ordered Hf₀.₂₅Ti₀.₇₅N (C2/m, monoclinic), under biaxial strain of +2.4% in the (100) plane; GGA-PBEsol; a: 9.887 Å; lattice constant b: 3.112 Å; unit-cell parameter c: 10.76 Å; D_calc: 7.710 g/cm^3; mean nearest-neighbor separation: 2.116 Å; shortest Hf–X distance (X in the first shell): 2.174 Å
MoZrS₄ (Cmmm, orthorhombic), under 3 GPa; r²SCAN; a: 8.430 Å; lattice constant b: 8.502 Å; unit-cell parameter c: 3.417 Å; D_calc: 4.277 g/cm^3; mean nearest-neighbor separation: 2.411 Å; shortest Mo–X distance (X in the first shell): 2.382 Å